When V4TeSe [Imma] is calculated with LDA, the volume is 16.7 Å³/atom.